Simulation summary

crystal	symmetry	case	theory	remark	result
elemental silicon	-	arsenic-nitrogen pair (As(Si)–N(i)), net spin 1 μB at charge +1 and 0 μB at charge 0	r²SCAN	one charge is never the lowest (negative U); one charge would lose its carrier to a band; such energies were too low in their lab check	vertical emission energy if radiative (electron capture at charge +1) 0.50 eV; vertical photoionization energy (hole release from charge +1) 0.28 eV
HI* + F* → HF* + I* on Rh(111) (11.9 F/nm² precoverage)	-	1.01 nm² cell	optB88-vdW//rev-vdW-DF2	the same calculation in rev-vdW-DF2 missed its lab check on clean surfaces' barriers; an adsorbed state may be short-lived; the path may rise further; only an estimate, as no saddle converged; the top lies below the separated reactants or products	activation barrier from the separately adsorbed reactants -0.48 eV; reverse activation barrier from the separately adsorbed products 2.34 eV
reconstructed OH-terminated amorphous SiO2 after addition of HCl at 1.4 per nm²	-	recoil ejection of H2O from the surface, kick along the outward normal to the group H2O as a whole, which has no covalent bonds to the surface and whose O lies 2.30 Å below the highest atom, 1.45 nm² cell at 0 K, one trajectory after a recoil of 1.096 eV	r2SCAN molecular dynamics	may be off, as the trajectory didn't conserve energy well; a learned potential made the glass	kinetic energy of the H2O along the normal (at 16.3 fs) 0.97 eV; kinetic energy of the H2O along the normal (at 31.3 fs) 0.93 eV; kinetic energy of the H2O along the normal (at 47.8 fs) 0.84 eV; kinetic energy of the H2O along the normal (at 65.09 fs) 0.70 eV; kinetic energy of the H2O along the normal (at 83.91 fs) 0.56 eV; kinetic energy of the H2O along the normal (at 104.91 fs) 0.45 eV
orthorhombic palladium monosilicide	Pnma, no. 62	MnP-type structure, axes b < a < c, in tension along [100], other stresses relaxed	r²SCAN	-	transverse strain (perpendicular to the load and to [010], at 1% tensile strain) 0.0 %; transverse strain (perpendicular to the load and to [010], at 2.5% tensile strain) 0.0 %; transverse strain (perpendicular to the load and to [010], at 5% tensile strain) 0.4 %; transverse strain (perpendicular to the load and to [010], at 7.5% tensile strain) 0.4 %; transverse strain (perpendicular to the load and to [010], at 10% tensile strain) 0.7 %; transverse strain (perpendicular to the load and to [010], at 12.5% tensile strain) 0.6 %